First-principles data

Formula & Space group & Theory & Result \\
\hline
Be2ZrF8 & I-4 & DFT-r2SCAN & computed least direct gap 6.51 eV \\
Ta2Nb3 & I4/mmm & r²SCAN, from the optical spectrum & plasma energy of the free electrons 8.40 eV \\
Li2 N5 Ti4 & P-3m1, No. 164 & DFT-r2SCAN & density 4.56 g/cm³; energy above competing phases 25 meV/atom; cohesive energy 5.78 eV/atom; states at Fermi level 0.30 per eV per atom \\
Na1 S4 Ta1 Ti1 & P2/m, No. 10 & DFT-r2SCAN & volume 20.4 Å³ per atom \\
SrSiO2(OH)2 & Fdd2 & DFT-r2SCAN & density 3.48 g/cm³; energy above competing phases 6 meV/atom; cohesive energy 5.25 eV/atom \\
O4 Ra2 Ti1 & P21/c, No. 14 & DFT-r2SCAN & volume 19.0 Å³ per atom \\
I1 In1 Te1 & P21/c, No. 14 & r²SCAN, averaged at 300 K & mean hole mass 1.28 mₑ \\
Be1 Cu1 Se2 & P-4m2, No. 115 & phonons alone in PBEsol, at 300 K & mean free path of electrons at 300 K 6.3 nm \\
Ni1 Si1 Ta1 & Pnma, No. 62 & DFT-r2SCAN & mean linear thermal expansion at 300 K in the full quasi-harmonic approximation by r2SCAN 7.5 10⁻⁶/K; lowest thermal expansion in any direction at 300 K by r2SCAN 6.1 10⁻⁶/K; highest thermal expansion in any direction at 300 K by r2SCAN 9.2 10⁻⁶/K \\
Pt1 Se1 Tl1 & P213, No. 198 & r²SCAN with spin-orbit coupling & mean spin splitting at the Fermi level in r2SCAN 46 meV \\
La1 Li2 Sn1 & Fm-3m, No. 225 & DFT-r2SCAN & volume 21.7 Å³ per atom \\
Ge1 Pt1 Zn1 & Pnma, No. 62 & DFT-PBEsol & formation energy -0.39 eV per atom \\